Boltzmann equation in the hybrid HSE06, with S's mass set to 79 gives Ge1 S4 Zn2 (I4̄2m) (temperature: 300, mass of: S, mass: 79.0) a relative coherence contribution to the lattice thermal conductivity at room temperature (BTE, HSE06, mass of one element modified) of 0.90 %, a four-phonon scattering fraction for heat-carrying phonons at room temperature (BTE, HSE06, one element's mass changed) of 8.9 %, a Λ50% of κL accumulation (300 K, BTE, HSE06, one element's mass changed) of 106.1 nm, an a-axis lattice thermal conductivity at room temperature (BTE, HSE06, atomic mass of one element modified) of 7.10 W m⁻¹ K⁻¹, a κph,b (300 K, HSE06 BTE, modified mass for one atomic species) of 7.10 W m⁻¹ K⁻¹ and a κ_lat,c (300 K, BTE, HSE06, mass substitution on one element) of 12.42 W m⁻¹ K⁻¹.